DFT results

La2PdAgGe2 (P-6m2) by MS-B86bl (remark: doubtful: it includes the strain energy of another functional's geometry) => formation energy -0.84 eV/atom